Calculated properties

crystal, system, method, remark, result
"SiClF_ad → SiF_ad + Cl_ad on RhSi(011) (MnP-type, Si-terminated, axes b < a < c)", -, r2SCAN+rVV10//rev-vdW-DF2, not checked against measurements, reaction energy with each species adsorbed separately 0.08 eV
MoOF₃* → MoF₃* + O* on Mo(321), -, r2SCAN+rVV10//rev-vdW-DF2, this method puts whole depositions too far uphill, reaction energy with each species adsorbed separately -0.25 eV
Pt(111) (clean surface), "reaction Ru(tmm)(CO)3 → C7H5O3Ru* + H* (by C-H scission; Ru(tmm)(CO)3 = tricarbonyl(trimethylenemethane)ruthenium), 1.07 nm² cell", RPBE//r2SCAN+rVV10, not checked against measurements; its electronic state is in doubt, energy of the adsorbed products relative to the separated reactants -0.46 eV
dissociation of adsorbed CHC into adsorbed CH and adsorbed atomic carbon on the Si-terminated (111) surface of C54 TiSi₂, -, r2SCAN+rVV10//rev-vdW-DF2, not checked against measurements; the surface itself rearranges, reaction energy with each species adsorbed separately -0.34 eV
reaction Al(N(CH3)2)2* + TiCpCl3* → Al(N(CH3)2)2Cl* + TiCpCl2* on Al-terminated γ-TiAl(110), -, optB88-vdW//rev-vdW-DF2, this method puts whole depositions too far uphill, reaction energy with each species adsorbed separately -1.11 eV
reaction Ni(cyclo[CCHCHCHCH])* → Ni* + cyclo[CCHCHCHCH]* on Ni-terminated δ-Ni2Si(100) (axes b < a < c), -, RPBE//rev-vdW-DF2, this method puts whole depositions too far uphill, reaction energy with each species adsorbed separately 0.25 eV
Al₂O₃ (amorphous), "reaction Al-O + CH3OH → Al-OCH3 + H-O of one molecule with one Al-O bond, at one 1.73 Å bond picked for a low transition state, with the attacked Al bonded to 4 O, and the leaving O to 3 Al at angles of 127° and 134° to the bond", rev-vdW-DF2 on r2SCAN+rVV10 geometries, the same calculation in r2SCAN+rVV10 missed its lab check on reaction energies; a learned potential made the glass; other bonds change too; the search is unsure in glasses with a metal; the attacked bond doesn't fully break; includes a lasting rearrangement of the glass, "ΔrE relative to the infinitely separated molecule and glass, negative if exoergic 1.10 eV"
amorphous Si₄₄N₆₂H₂₆ (a model of SiN:H at 20 at.% H concentration), "reaction Si-N + HBr → Si-Br + H-N of one molecule with one Si-N bond, mean over 2 typical bonds", r2SCAN on r2SCAN+rVV10 geometries, the same calculation in r2SCAN+rVV10 missed its lab check on reaction energies; the glass is a bond-switching model; many such bonds gave no path; at some sites it includes a lasting rearrangement of the glass, "ΔrE relative to the infinitely separated molecule and glass, negative if exoergic 0.32 eV"
the reaction TiBr4* + Si* → TiBr3* + SiBr* on Si-terminated TiSi(210) (axes b < c < a), -, r2SCAN+rVV10//rev-vdW-DF2, this method puts whole depositions too far uphill, reaction energy with each species adsorbed separately 0.00 eV
otherwise H-covered GaN(0001), "reaction NH2* + H* → NH3(g) (recombinative desorption) at two neighbouring top atoms (Sc-NH2 and Ga-H), H on three top atoms in four, 1.05 nm² cell", HSE06-D3(BJ)//r2SCAN+rVV10, not checked against measurements; the surface rearranged as it relaxed, reaction energy with products at infinite separation 3.20 eV; reaction energy with products still adsorbed 1.61 eV; energy of desorption of the gaseous product 1.60 eV
*CH₃N(C)CHCN(CH)CH₃ + *O → *CH₃N(C)CHCN(C)CH₃ + *OH on Co(0001), -, RPBE//rev-vdW-DF2, not checked against measurements, reaction energy with each species adsorbed separately -0.05 eV
CH₃NH₂* → CH₃NH* + H* on Ir(111), -, r2SCAN+rVV10//rev-vdW-DF2, not checked against measurements, reaction energy with each species adsorbed separately 0.25 eV
Ru(0001) (clean surface), "reaction RuO4 → RuO3* + O* at a full inhibitor layer of pivalic acid (bound by tBuCOOH → C5H9O2* + ½ H2; 3.8 per nm²), less one molecule per cell,, 1.57 nm² cell", rev-vdW-DF2//r2SCAN+rVV10, not checked against measurements; other bonds change too, energy of the adsorbed products relative to the separated reactants -4.77 eV
breakdown of RhCl(CO) already adsorbed on Al/Rh-terminated RhAl(110) into RhCl* and CO*, -, r2SCAN+rVV10//rev-vdW-DF2, this method puts whole depositions too far uphill, reaction energy with each species adsorbed separately 0.54 eV
α-cristobalite SiO2(101) with 4.9 single silanols per nm², "reaction O-SiH(NMe2)2* + NH2 → O-Si(NMe2)2* + NH3 (hydrogen abstraction by a radical; following O-H* + SiH(NMe2)3 → O-SiH(NMe2)2* + HNMe2; the grafted Si is bonded to one O of the surface), 1.63 nm² cell", HSE06-D3(BJ)//r2SCAN+rVV10 with a ωB97M-V cluster correction, not checked against measurements, E_rxn (non-interacting reactants to non-interacting products) -0.59 eV; pre-desorption reaction energy E_rxn (vs. separated reactants) -1.13 eV; volatile by-product desorption energy 0.54 eV
hydroxylated m-HfO₂(001) with 7.6 bridging OH groups per nm², "reaction O-H* + (O)2Hf(NEtMe)2* → (O)3Hf(NEtMe)* + HNEtMe (later ligand exchange; following O-H* + Hf(NEtMe)4 → O-Hf(NEtMe)3* + HNEtMe and then O-H* + O-Hf(NEtMe)3* → (O)2Hf(NEtMe)2* + HNEtMe; the grafted Hf is bonded to three O of the surface), 1.06 nm² cell", rev-vdW-DF2//r2SCAN+rVV10, not checked against measurements, energy change of reaction to the separated products at the most favorable site identified 0.52 eV
bare W(110), "reaction AlMe2* → AlMe* + Me* (further dissociation; following AlMe3 → AlMe2* + Me*; the grafted Al is bonded to four W of the surface), 1.13 nm² cell", r2SCAN+rVV10, not checked against measurements, "E_rxn -0.41 eV; reaction energy to the product, at the best site found -0.87 eV"
amorphous Si₃N₄ with 4.3 NH₂ and 4.3 NH per 100 Å² of surface, "reaction NH2* + Hhfac → hfac* + NH3 (Hhfac = hexafluoroacetylacetone (enol)), 1.16 nm² cell", rev-vdW-DF2//r2SCAN+rVV10, not checked against measurements; its edge-sharing tetrahedra may be unusually reactive; one patch of a glass that a learned potential made; the slab has a lower form, "energy of the adsorbed products relative to the separated reactants -0.67 eV; reaction energy to the fully separated products, referenced to the separated reactants -0.57 eV; energy required to desorb the gaseous product 0.10 eV"
the reaction CH3O* → HCHO* + H* on Al-terminated θ-CuAl2(001), -, rev-vdW-DF2, not checked against measurements, reaction energy with each species adsorbed separately 0.16 eV
Zn₂SiO₄ (amorphous), "reaction Si-O + HF → Si-F + H-O of one molecule with one Si-O bond, mean over 3 typical bonds", r2SCAN+rVV10, this method missed its lab check on reaction energies; a learned potential made the glass; the search is unsure in glasses with a metal; many such bonds gave no path; at some sites the attacked bond doesn't fully break, "ΔrE relative to the infinitely separated molecule and glass, negative if exoergic -0.32 eV"
Cu(111) (clean surface), "reaction OctSH → SH* + C8H17* (OctSH = 1-octanethiol), 1.48 nm² cell", optB88-vdW//r2SCAN+rVV10, not checked against measurements, energy of the adsorbed products relative to the separated reactants -1.20 eV
the reaction (CH3)3CNH* → (CH3)3CN* + H* on N-terminated ε-TaN(10-11), -, RPBE//rev-vdW-DF2, not checked against measurements, reaction energy with each species adsorbed separately -0.69 eV
the reaction Rh(EtCp)(cod)* → Rh(EtCp)* + cod* on Rh(111), "cod: 1,5-cyclooctadiene", r2SCAN+rVV10//rev-vdW-DF2, this method puts whole depositions too far uphill; the slab's lower magnetic state isn't used, reaction energy with each species adsorbed separately -1.65 eV
reaction Ti(N(CH3)2)2Cl2* + H* → Ti(N(CH3)2)Cl2* + HN(CH3)2* on Al-terminated Al3Ti(110), -, rev-vdW-DF2, this method puts whole depositions too far uphill, reaction energy with each species adsorbed separately 0.02 eV